Relaxed structures from a DFT study of antisite disorder in Ni3Si (Pm-3m); long-range order parameter 0.74, where 1 is ordered and 0 random, begun with parallel moments

They can include metastable forms, forms that only their symmetry keeps from distorting, and reference structures, such as a clean host or a free molecule. Many lattices were held, and may come from another functional. Learned potentials proposed many of the starting structures, and made any amorphous part.

A periodic cell (156 Ni and 52 Si atoms, net moment 0.1 μB), relaxed in PBEsol with the lattice free:
208
Lattice="-0.0068 -10.3644 -6.8995 -0.0055 -6.9325 10.3836 -13.9884 -0.0097 0.0009" pbc="T T T"
Ni -12.198 -10.368 -5.203
Ni -8.783 -10.361 -5.183
Ni -1.761 -10.35 -5.215
Si -5.279 -10.239 -5.238
Ni -7.011 -8.705 -5.192
Ni -13.977 -8.642 -5.198
Ni -10.499 -8.629 -5.165
Ni -3.504 -8.626 -5.185
Si -13.865 -10.377 -3.562
Ni -12.25 -12.083 -3.45
Si -10.526 -10.397 -3.458
Si -3.425 -10.262 -3.465
Ni -5.275 -8.761 -3.468
Si -7.106 -7.016 -3.456
Ni -8.771 -12.054 -3.433
Ni -1.73 -11.934 -3.402
Ni -12.225 -8.66 -3.431
Ni -8.8 -8.652 -3.429
Ni -1.696 -8.738 -3.415
Si -3.339 -7.013 -3.429
Si -10.542 -6.911 -3.422
Ni -0.006 -6.936 -3.407
Ni -12.23 -5.192 -3.434
Ni -1.742 -5.205 -3.412
Si -5.242 -12.134 -3.332
Si -7.188 -10.287 -3.342
Ni -5.254 -6.899 -1.87
Ni -6.967 -5.167 -1.854
Ni -3.551 -12.154 -1.77
Ni -5.294 -10.425 -1.772
Ni -12.259 -13.814 -1.716
Ni -1.75 -13.819 -1.667
Ni -10.456 -12.132 -1.688
Ni -7.008 -12.124 -1.723
Ni -0.025 -11.958 -1.702
Ni -12.143 -10.387 -1.722
Ni -0.008 -8.794 -1.702
Ni -3.532 -8.671 -1.732
Ni -10.464 -8.632 -1.682
Ni -7.001 -8.63 -1.681
Ni -1.757 -6.957 -1.694
Ni -12.23 -6.936 -1.704
Ni -8.733 -6.904 -1.71
Ni -10.481 -5.196 -1.658
Ni -3.508 -5.216 -1.706
Ni -0.006 -5.165 -1.714
Ni -12.22 -3.477 -1.726
Ni -8.742 -3.467 -1.683
Ni -5.239 -3.421 -1.683
Ni -1.769 -3.438 -1.693
Ni -8.754 -10.364 -1.623
Si -1.833 -10.385 -1.587
Si -10.499 -13.863 -0.022
Ni -13.996 -13.825 0.004
Si -3.463 -13.838 0.029
Ni -5.243 -12.175 0.002
Ni -12.213 -12.124 0.022
Ni -8.738 -12.124 0.036
Ni -1.734 -12.065 0.034
Si -13.756 -10.391 0.022
Si -10.495 -10.394 0.042
Si -6.978 -10.406 0.038
Ni -3.538 -10.406 -0.003
Ni -12.188 -8.667 0.032
Ni -1.729 -8.728 0.02
Ni -5.261 -8.633 -0.005
Ni -0.014 -6.954 -0.015
Si -10.517 -6.921 0.024
Si -6.975 -6.914 0.02
Si -3.461 -6.947 -0.004
Ni -12.268 -5.2 -0.002
Ni -8.659 -5.248 0.034
Ni -5.3 -5.206 -0.001
Ni -1.763 -5.205 0.001
Si -13.979 -3.461 0.003
Si -10.535 -3.458 0.025
Si -6.978 -3.475 0.016
Si -3.484 -3.436 -0.021
Ni -12.222 -1.744 -0.017
Ni -8.715 -1.713 0.013
Ni -1.805 -1.663 -0.028
Ni -5.239 -1.618 0.03
Ni -8.748 -8.589 0.081
Si -7.008 -13.737 0.172
Ni -3.493 -15.671 1.728
Ni -10.5 -15.553 1.708
Ni -7.017 -15.558 1.739
Ni -13.977 -15.512 1.743
Ni -8.767 -13.86 1.735
Ni -12.229 -13.823 1.742
Ni -10.473 -12.135 1.746
Si -1.877 -10.403 1.674
Ni -0.04 -8.8 1.743
Ni -3.51 -8.694 1.743
Ni -12.302 -6.953 1.715
Ni -1.738 -6.97 1.746
Ni -5.203 -6.926 1.749
Ni -10.529 -5.225 1.682
Ni -3.495 -5.175 1.739
Ni -0.029 -5.176 1.705
Ni -12.26 -3.459 1.708
Ni -8.714 -3.427 1.673
Ni -1.777 -3.408 1.661
Ni -10.485 -1.73 1.7
Ni -0.01 -1.715 1.691
Ni -5.206 -13.86 1.77
Ni -1.79 -13.823 1.774
Ni -6.994 -12.094 1.773
Ni -3.524 -12.091 1.781
Ni -0.033 -12.009 1.76
Ni -12.18 -10.406 1.779
Ni -8.747 -10.381 1.824
Ni -5.277 -10.396 1.755
Ni -10.48 -8.651 1.849
Ni -7.003 -8.677 1.777
Ni -5.24 -3.42 1.807
Ni -6.895 -1.567 1.826
Ni -6.992 -5.186 1.897
Ni -3.594 -1.619 1.861
Ni -8.758 -6.921 1.991
Si -5.144 -5.184 3.33
Si -8.953 -5.051 3.338
Si -3.337 -7.051 3.446
Si -6.872 -7.033 3.372
Si -10.775 -6.902 3.441
Ni -12.303 -5.184 3.443
Ni -1.718 -5.215 3.436
Ni -10.543 -3.444 3.443
Si -3.172 -3.434 3.45
Si -7.124 -3.348 3.375
Ni -12.218 -15.555 3.464
Ni -8.795 -15.563 3.475
Ni -5.242 -15.594 3.487
Ni -1.78 -15.593 3.453
Si -13.993 -13.873 3.46
Si -10.515 -13.861 3.483
Ni -6.995 -13.849 3.512
Si -3.477 -13.841 3.486
Ni -12.278 -12.163 3.485
Ni -8.744 -12.152 3.495
Ni -5.226 -12.173 3.533
Ni -1.769 -11.992 3.472
Si -6.887 -10.552 3.529
Si -10.592 -10.536 3.495
Ni -1.758 -8.838 3.457
Ni -12.318 -8.685 3.473
Si -8.759 -8.736 3.46
Ni -5.214 -8.689 3.481
Si -13.99 -6.92 3.467
Ni -0.023 -3.422 3.464
Si -13.93 -10.425 3.594
Si -3.607 -10.433 3.636
Ni -8.681 -6.854 4.873
Ni -5.38 -3.572 5.024
Ni -8.757 -10.391 5.132
Ni -7.04 -8.656 5.126
Ni -10.469 -8.637 5.073
Ni -1.756 -6.935 5.15
Ni -5.375 -6.843 5.112
Ni -3.543 -5.189 5.068
Ni -12.245 -13.856 5.22
Ni -8.765 -13.85 5.237
Ni -1.739 -13.845 5.175
Ni -10.506 -12.134 5.209
Ni -0.013 -12.129 5.214
Ni -12.23 -10.398 5.229
Ni -0.021 -8.662 5.217
Ni -3.526 -8.63 5.207
Ni -12.251 -6.939 5.202
Ni -10.493 -5.227 5.16
Ni -0.013 -5.197 5.186
Ni -8.643 -3.554 5.153
Ni -3.492 -12.158 5.264
Ni -5.296 -10.389 5.287
Ni -1.749 -10.387 5.288
Si -7.023 -5.211 5.317
Ni -5.26 -13.825 5.383
Ni -6.988 -12.13 5.37
Si -3.575 -6.908 6.816
Ni -8.822 -12.097 6.948
Si -10.515 -10.405 6.947
Si -7.138 -10.294 6.927
Ni -12.197 -8.683 6.912
Ni -8.803 -8.603 6.868
Ni -5.29 -8.619 6.915
Ni -13.957 -6.914 6.922
Si -10.567 -6.914 6.898
Ni -8.699 -5.293 6.884
Ni -12.232 -5.174 6.904
Ni -5.279 -5.158 6.906
Ni -1.798 -5.243 6.913
Si -5.135 -12.005 6.976
Ni -3.483 -10.356 6.972
Si -0.027 -10.395 6.956
Ni -1.779 -8.567 6.951
Si -7.02 -7.039 7.052
Ni -13.963 -8.72 8.642
Ni -3.509 -8.533 8.635
Ni -12.197 -6.938 8.636
Ni -8.813 -6.941 8.631
Ni -5.295 -6.906 8.636
Si -1.52 -6.913 8.624
Ni -10.481 -8.695 8.654
Ni -7.012 -8.695 8.685
Ni -13.956 -6.928 10.35
Si -7.141 -6.889 10.258
Si -3.453 -6.915 10.334
Si -10.526 -6.927 10.362

A periodic cell (156 Ni and 52 Si atoms, net moment 2.9 μB), relaxed in PBEsol with the lattice free:
208
Lattice="-10.4277 -6.9678 -3.4481 -6.9559 3.4875 10.3491 -3.4813 10.4626 -6.9017" pbc="T T T"
Ni -12.194 3.472 -8.612
Ni -10.444 5.23 -8.642
Ni -8.715 6.966 -8.627
Ni -12.197 1.744 -6.898
Si -13.928 3.477 -6.92
Si -10.437 3.504 -6.928
Ni -12.17 5.218 -6.933
Ni -8.682 5.169 -6.909
Si -10.315 6.841 -6.885
Ni -6.923 6.945 -6.91
Ni -5.186 8.694 -6.897
Ni -12.181 6.991 -5.304
Ni -10.375 -1.761 -5.151
Ni -12.152 -0.001 -5.165
Ni -13.902 1.735 -5.184
Ni -15.63 3.501 -5.211
Ni -12.207 3.493 -5.197
Ni -8.676 3.48 -5.151
Ni -13.918 5.235 -5.237
Ni -10.448 5.193 -5.188
Ni -6.946 5.208 -5.172
Ni -8.694 6.948 -5.191
Ni -5.19 6.935 -5.152
Ni -6.932 8.666 -5.171
Ni -3.476 8.706 -5.17
Ni -5.283 10.438 -5.169
Ni -8.748 -0.012 -5.146
Ni -6.972 1.66 -5.139
Ni -10.435 1.8 -5.147
Ni -17.366 5.278 -5.104
Ni -15.63 1.789 -3.475
Ni -15.594 5.244 -3.459
Ni -12.219 5.238 -3.476
Si -6.953 6.945 -3.478
Ni -10.453 6.977 -3.496
Si -3.474 6.962 -3.496
Ni -8.686 8.685 -3.493
Ni -5.197 8.684 -3.451
Si -10.547 -3.612 -3.443
Ni -12.149 -1.712 -3.431
Si -8.735 -1.739 -3.391
Si -13.805 0.14 -3.424
Si -10.546 0.116 -3.418
Ni -12.176 1.815 -3.44
Ni -8.712 1.751 -3.419
Ni -5.231 1.772 -3.406
Si -13.938 3.515 -3.446
Si -6.968 3.514 -3.435
Si -3.461 3.457 -3.416
Si -10.456 3.565 -3.448
Ni -8.673 5.228 -3.446
Ni -5.241 5.22 -3.422
Si -13.886 6.957 -3.445
Si -6.936 10.333 -3.36
Si -6.977 0.103 -3.299
Ni -3.438 5.248 -1.769
Ni -17.389 5.261 -1.796
Ni -8.719 6.977 -1.75
Ni -10.469 8.779 -1.766
Ni -8.68 10.492 -1.817
Ni -10.463 -5.259 -1.703
Ni -12.17 -3.451 -1.713
Ni -8.723 -3.474 -1.746
Ni -7.015 -1.755 -1.695
Ni -13.943 -1.7 -1.746
Ni -10.4 -1.721 -1.694
Ni -12.174 0.036 -1.704
Ni -5.233 0.007 -1.682
Ni -3.494 1.736 -1.703
Ni -13.938 1.767 -1.697
Ni -10.435 1.777 -1.701
Ni -6.982 1.757 -1.678
Ni -15.647 3.491 -1.728
Ni -12.195 3.499 -1.717
Ni -8.72 3.511 -1.738
Ni -5.256 3.5 -1.702
Ni -1.741 3.485 -1.713
Ni -13.912 5.228 -1.695
Ni -10.458 5.228 -1.736
Ni -15.632 6.959 -1.728
Ni -12.173 6.974 -1.727
Ni -5.191 6.971 -1.666
Ni -13.895 8.686 -1.737
Ni -6.958 8.677 -1.75
Ni -8.713 -0.006 -1.641
Ni -6.954 5.274 -1.617
Si -17.43 3.621 -0.155
Si -5.102 5.24 -0.154
Si -3.423 -0.182 -0.14
Si -7.112 3.421 -0.077
Si -10.443 7.007 -0.058
Ni -8.765 12.179 -0.057
Ni -12.329 -5.227 -0.024
Si -10.55 -3.592 -0.02
Si -8.697 -1.751 -0.005
Ni -5.187 -1.751 -0.016
Ni -12.209 -1.691 0.003
Ni -13.98 0.052 0.046
Si -10.585 0.13 0.037
Ni -1.759 1.671 -0.022
Ni -15.779 1.779 0.039
Ni -12.195 1.803 0.034
Ni -8.729 1.772 0.05
Si -13.967 3.468 0.016
Si -10.459 3.527 -0.003
Ni -3.511 3.511 0.039
Ni -19.134 5.231 -0.008
Ni -15.661 5.16 0.026
Ni -12.183 5.226 0.004
Ni -8.749 5.241 -0.003
Ni -17.398 6.948 -0.02
Si -13.921 6.962 -0.012
Si -7.054 7.113 -0.032
Ni -15.613 8.691 -0.007
Ni -8.75 8.745 -0.05
Ni -12.156 8.753 -0.041
Si -10.434 10.487 -0.04
Ni -6.976 10.474 -0.022
Si -6.821 0.1 0.051
Ni -5.216 1.801 0.073
Si -13.819 -3.326 0.201
Ni -6.844 5.106 1.529
Ni -10.411 -1.721 1.578
Ni -6.966 -1.732 1.588
Si -3.331 1.742 1.589
Ni -5.239 6.959 1.585
Ni -12.12 -3.458 1.749
Ni -8.667 0.007 1.676
Ni -5.071 0.02 1.72
Si -17.489 1.745 1.68
Ni -19.052 3.468 1.714
Ni -12.161 3.505 1.729
Si -5.144 3.525 1.698
Ni -17.389 5.244 1.743
Ni -13.941 5.197 1.712
Ni -10.438 5.304 1.716
Ni -15.634 6.954 1.71
Ni -12.201 6.967 1.691
Ni -8.648 6.969 1.686
Ni -13.895 8.67 1.742
Ni -10.428 8.665 1.696
Ni -6.958 8.721 1.68
Ni -12.129 10.427 1.712
Ni -8.722 10.448 1.691
Ni -10.44 12.185 1.705
Ni -13.936 -1.676 1.794
Ni -15.778 0.134 1.843
Ni -12.196 0.053 1.775
Ni -13.926 1.815 1.817
Ni -10.425 1.755 1.836
Ni -8.672 3.505 1.786
Ni -6.9 1.797 1.887
Ni -15.822 3.381 1.904
Si -10.537 -0.159 3.347
Si -8.672 1.72 3.328
Ni -4.917 1.876 3.318
Si -10.433 3.668 3.327
Si -6.901 6.891 3.301
Ni -8.721 -1.76 3.383
Si -6.842 -0.168 3.384
Ni -19.002 1.739 3.45
Si -13.916 3.594 3.384
Ni -5.223 5.213 3.419
Ni -8.639 5.294 3.417
Si -10.428 7.034 3.446
Ni -8.625 8.697 3.434
Ni -10.421 10.428 3.448
Si -10.433 13.876 3.424
Si -13.937 -3.47 3.473
Ni -12.159 -1.77 3.46
Ni -15.654 -1.712 3.484
Si -17.465 3.651 3.543
Ni -12.203 5.237 3.464
Ni -15.642 5.258 3.472
Si -13.903 6.991 3.462
Ni -12.138 8.665 3.459
Si -17.446 -0.175 3.561
Ni -13.869 0.045 3.554
Si -15.493 1.626 3.613
Si -6.935 3.627 3.567
Ni -12.067 1.954 3.658
Ni -6.948 1.695 4.898
Ni -8.836 0.073 4.989
Ni -8.768 3.398 5.019
Ni -15.658 -3.495 5.148
Ni -10.407 5.263 5.13
Ni -17.386 -1.772 5.2
Ni -13.894 -1.749 5.195
Ni -12.026 0.047 5.209
Ni -5.209 3.488 5.172
Ni -6.943 5.249 5.177
Ni -12.185 6.958 5.205
Ni -8.611 6.982 5.174
Ni -10.4 8.663 5.236
Ni -13.908 1.882 5.321
Si -12.126 3.671 5.311
Ni -15.617 0.03 5.357
Si -10.436 1.771 5.364
Ni -8.666 1.672 6.834
Ni -6.981 3.452 6.847
Ni -15.68 -1.794 6.925
Si -13.782 -0.121 6.881
Ni -12.176 1.777 6.934
Ni -10.42 3.485 6.88
Ni -8.723 5.217 6.888
Si -10.404 -0.14 7.039
Ni -10.401 1.684 8.575
Ni -8.674 3.456 8.603

A periodic cell (156 Ni and 52 Si atoms, net moment 3.7 μB), relaxed in PBEsol with the lattice free:
208
Lattice="-3.4706 10.4475 -0.0123 -0.0206 0.0094 -13.8241 -13.8815 -3.4821 -0.0183" pbc="T T T"
Ni -12.243 -1.727 -13.815
Ni -8.752 -1.617 -13.819
Si -13.903 0.025 -13.837
Si -10.48 0.008 -13.811
Ni -8.787 1.608 -13.804
Ni -5.139 1.615 -13.817
Ni -12.114 1.722 -13.792
Si -10.539 3.426 -13.802
Si -6.817 3.377 -13.803
Ni -13.895 3.52 -13.836
Ni -12.167 5.266 -13.809
Si -8.711 5.305 -13.802
Si -13.922 6.955 -13.834
Ni -8.681 8.864 -13.796
Ni -8.682 3.507 -12.267
Ni -6.956 5.247 -12.219
Ni -10.482 -1.768 -12.1
Si -13.9 -1.741 -12.083
Ni -6.962 -1.613 -12.1
Ni -12.224 -0.007 -12.086
Si -5.184 0.014 -12.106
Ni -1.554 0.024 -12.098
Ni -6.938 1.621 -12.125
Ni -3.421 1.614 -12.103
Ni -13.913 1.75 -12.109
Ni -5.144 3.428 -12.138
Ni -15.62 3.469 -12.114
Ni -12.171 3.523 -12.103
Ni -1.69 3.459 -12.094
Ni -3.445 5.205 -12.122
Ni -13.935 5.304 -12.115
Ni -15.781 6.974 -12.126
Ni -12.145 7.009 -12.146
Ni -8.668 7.012 -12.092
Ni -5.227 6.962 -12.131
Ni -3.464 8.62 -12.107
Ni -6.91 8.836 -12.118
Ni -10.37 5.268 -12.044
Ni -8.763 0.023 -11.923
Ni -10.413 1.783 -11.937
Ni -6.928 3.469 -10.459
Ni -12.289 -1.753 -10.391
Ni -8.729 -1.788 -10.367
Ni -5.179 1.613 -10.41
Ni -12.252 1.748 -10.383
Ni -1.676 1.758 -10.369
Si -8.59 1.859 -10.412
Si -13.932 3.516 -10.413
Si -3.511 3.464 -10.365
Si -8.56 5.132 -10.435
Ni -15.636 5.226 -10.388
Ni -5.176 5.223 -10.42
Ni -1.79 5.206 -10.369
Ni -12.231 5.3 -10.408
Si -3.475 6.943 -10.372
Si -13.951 6.979 -10.374
Si -6.826 7.049 -10.382
Si -10.493 7.079 -10.391
Ni -5.185 8.719 -10.392
Ni -8.657 8.838 -10.425
Si -10.539 -0.082 -10.335
Si -13.935 0.105 -10.261
Si -10.654 3.525 -10.349
Si -6.952 -0.087 -10.202
Si -3.358 0.011 -10.245
Si -3.477 10.343 -10.208
Ni -8.658 6.941 -8.853
Ni -10.415 1.759 -8.792
Ni -8.725 3.498 -8.769
Ni -10.406 5.272 -8.799
Ni -10.459 -1.757 -8.672
Ni -12.181 0.013 -8.67
Ni -8.723 0.027 -8.75
Ni -6.949 1.739 -8.699
Ni -13.946 1.797 -8.661
Ni -15.641 3.481 -8.663
Ni -12.218 3.523 -8.676
Ni -5.215 3.468 -8.678
Ni -6.946 5.215 -8.717
Ni -5.213 6.944 -8.665
Ni -15.632 6.964 -8.654
Ni -6.953 8.695 -8.671
Ni -13.917 -1.712 -8.628
Ni -5.187 0 -8.577
Ni -1.747 0.003 -8.611
Ni -3.481 1.749 -8.641
Ni -1.791 3.496 -8.614
Ni -13.918 5.243 -8.643
Ni -3.494 5.225 -8.616
Ni -12.175 6.969 -8.633
Ni -3.487 8.641 -8.635
Ni -10.418 8.67 -8.643
Ni -10.411 0.022 -6.959
Si -13.901 0.108 -7.023
Ni -12.232 1.775 -6.981
Ni -8.672 1.775 -6.964
Ni -10.416 3.516 -7.001
Ni -12.143 5.245 -6.953
Ni -8.705 5.217 -6.977
Ni -12.198 -1.715 -6.919
Ni -8.719 -1.72 -6.925
Ni -7.012 0.013 -6.904
Si -3.476 -0.042 -6.89
Ni -5.23 1.766 -6.913
Ni -1.75 1.767 -6.898
Si -13.892 3.52 -6.918
Si -7.014 3.479 -6.926
Si -3.526 3.471 -6.902
Ni -15.635 5.19 -6.925
Ni -5.238 5.189 -6.929
Ni -1.759 5.248 -6.878
Ni -6.989 6.93 -6.934
Si -13.91 7.007 -6.93
Si -10.391 6.965 -6.919
Si -3.532 6.962 -6.893
Ni -8.704 8.662 -6.942
Ni -5.235 8.681 -6.928
Ni -3.487 10.407 -6.935
Si -10.521 1.761 -5.48
Si -13.907 -1.887 -5.341
Ni -13.88 5.241 -5.252
Ni -10.442 -1.734 -5.184
Ni -6.978 -1.728 -5.206
Ni -12.224 0.01 -5.231
Ni -5.199 -0.001 -5.224
Ni -1.743 -0.023 -5.178
Ni -3.464 1.752 -5.172
Ni -12.087 3.496 -5.199
Ni -5.249 3.474 -5.203
Ni -1.667 3.472 -5.157
Ni -7.005 5.163 -5.214
Ni -10.41 5.268 -5.214
Ni -5.247 6.928 -5.209
Ni -15.643 6.954 -5.204
Ni -12.17 6.981 -5.239
Ni -8.683 6.952 -5.197
Ni -6.961 8.692 -5.209
Ni -3.495 8.675 -5.185
Ni -6.977 1.731 -5.143
Ni -13.911 1.796 -5.122
Ni -8.839 3.396 -5.081
Ni -15.655 3.484 -5.127
Ni -3.499 5.186 -5.14
Ni -8.814 0.146 -5.032
Si -13.76 3.666 -3.565
Si -1.796 5.224 -3.588
Ni -12.252 -1.758 -3.508
Ni -8.698 -1.771 -3.475
Si -6.855 -0.135 -3.531
Si -13.781 -0.03 -3.513
Si -3.493 -0.031 -3.512
Ni -5.225 1.703 -3.457
Ni -1.603 1.716 -3.51
Ni -12.119 1.754 -3.493
Si -3.639 3.387 -3.495
Ni -15.593 5.251 -3.489
Ni -12.135 5.303 -3.465
Si -13.873 6.984 -3.503
Ni -10.376 6.977 -3.456
Si -3.646 7.034 -3.512
Ni -8.65 8.688 -3.468
Ni -5.251 8.708 -3.461
Si -10.522 -0.122 -3.442
Ni -6.964 3.521 -3.413
Si -10.459 3.702 -3.383
Ni -8.692 5.221 -3.388
Ni -5.245 5.212 -3.448
Ni -6.979 6.913 -3.45
Si -3.474 10.304 -3.412
Si -8.533 1.884 -3.34
Ni -8.692 0.029 -1.902
Ni -10.372 1.774 -1.855
Ni -15.514 3.382 -1.936
Ni -1.588 3.568 -1.909
Ni -3.418 5.187 -1.871
Ni -5.173 0.004 -1.781
Ni -1.699 0.003 -1.766
Ni -3.396 1.777 -1.771
Ni -13.875 5.258 -1.756
Ni -15.601 6.978 -1.764
Ni -3.431 8.613 -1.76
Ni -13.872 -1.752 -1.738
Ni -10.45 -1.712 -1.718
Ni -6.938 -1.707 -1.715
Ni -12.217 0.042 -1.736
Ni -6.926 1.728 -1.681
Ni -12.114 3.522 -1.745
Ni -5.175 3.459 -1.689
Ni -5.177 6.936 -1.709
Ni -12.181 7.007 -1.705
Ni -6.929 8.713 -1.72
Si -13.733 1.903 -1.613
Ni -6.948 5.225 -1.562
Ni -10.386 5.282 -1.594
Ni -8.667 6.989 -1.586
Ni -8.67 3.511 -1.513
Si -7.039 0.004 -0.116
Si -3.32 -0.002 -0.122
Ni -15.58 1.69 -0.075
Si -3.432 10.328 -0.132
Ni -1.662 1.773 -0.015
Si -3.415 3.469 -0.03
Ni -15.616 5.204 -0.049
Ni -5.087 5.204 -0.012
Si -3.387 6.917 -0.038
Si -10.517 7.125 -0.022
Si -6.835 7.08 -0.025
Ni -5.143 8.723 -0.013
